Computed values

When WTa3C4 (space group C2/m, No. 12) ((001) in-plane biaxial strain of +3%) is calculated with PBEsol+SOC, the density of states within about 0.2 eV of the Fermi level is 0.388 states/eV per atom.
We ran PBEsol on SnTaS2Se2 (space group P-6m2, No. 187) and found that its density of states within about 0.2 eV of the Fermi level is 0.416 states/eV per atom.
When Ru2SrBaO6 (space group Imm2, No. 44) is calculated with PBE, the density of states within about 0.2 eV of the Fermi level is 0.445 states/eV per atom, the spin polarisation near the Fermi level is -14.59 % and the largest spin moment on one atom is 1.196 μB.
When K (space group Im-3m) is calculated with PBE, the density of states within about 0.2 eV of the Fermi level is 0.768 states/eV per atom, the mean Fermi velocity is 8.162 10⁵ m/s, the shear modulus (Hill average) is 1.14 GPa, the Young's modulus (Hill average) is 3.08 GPa, the elastic constant C11 is 3.94 GPa and the elastic constant C12 is 3.36 GPa. In the lab, it shows a shear modulus of 1.3 GPa (bcc), a Young's modulus of 3.6 GPa (bcc), a C11 of 3.7 GPa (300 K) and a C12 of 3.1 GPa (cubic, single crystal, 298 K, adiabatic).
When AlScGa2O6 (space group P4/mmm, No. 123) is calculated with PBE, the density of states within about 0.2 eV of the Fermi level is 0.671 states/eV per atom.
When TiO (space group P63/mmc, No. 194) is calculated with WC, the density of states within about 0.2 eV of the Fermi level is 0.183 states/eV per atom, the mean Fermi velocity is 1.979 10⁵ m/s and the energy relative to the C2/m structure is 51.85 meV/atom.
We ran LAK on Sn2AuNi5 (space group Amm2, No. 38) (uniaxially strained by -4.5% along [010], zero transverse strain) and found that its density of states within about 0.2 eV of the Fermi level is 0.477 states/eV per atom.
We ran PBEsol on TaZrCSi (space group R3m, No. 160) (lattice parameters set to TiTaCSi values) and found that its density of states within about 0.2 eV of the Fermi level is 0.514 states/eV per atom and its mean Fermi velocity is 5.051 10⁵ m/s.
We ran PW91 on Mn3AlC (space group Pm-3m) and found that its density of states within about 0.2 eV of the Fermi level is 0.753 states/eV per atom, its spin polarisation near the Fermi level is -42.29 % and its largest spin moment on one atom is 1.265 μB. In experiments on it, the ordered moment is 1.25 μB (perovskite type, for Mn).
When Zn2Cu3Ca (space group Cmmm, No. 65) is calculated with WC, the density of states within about 0.2 eV of the Fermi level is 0.433 states/eV per atom.
When WPI (space group P-6m2, No. 187) is calculated with r²SCAN, the density of states within about 0.2 eV of the Fermi level is 0.528 states/eV per atom.
We ran PBEsol on PbSiSb2 (space group P3m1, No. 156) (lattice parameters set to PbSiBi2 values) and found that its density of states within about 0.2 eV of the Fermi level is 0.285 states/eV per atom and its mean Fermi velocity is 7.138 10⁵ m/s.
We ran r2SCAN+rVV10 on ordered Ta3Ge0.5Si0.5 (space group Pm-3, No. 200) and found that its density of states within about 0.2 eV of the Fermi level is 0.988 states/eV per atom.
We ran PBEsol on a 2D sheet of FeCl2 and found that its density of states within about 0.2 eV of the Fermi level is 0.707 states/eV per atom, its spin polarisation near the Fermi level is -100 % and its largest spin moment on one atom is 3.452 μB.
When Al2CoTa (space group I4/mmm, No. 139) is calculated with PBEsol (remark: not the ground state), the density of states within about 0.2 eV of the Fermi level is 0.999 states/eV per atom, the mean Fermi velocity is 2.709 10⁵ m/s, the spin polarisation near the Fermi level is -17.72 % and the largest spin moment on one atom is 0.395 μB.
When SnCdSTe (space group Amm2, No. 38) is calculated with MS2, the density of states within about 0.2 eV of the Fermi level is 0.182 states/eV per atom and the mean Fermi velocity is 4.799 10⁵ m/s.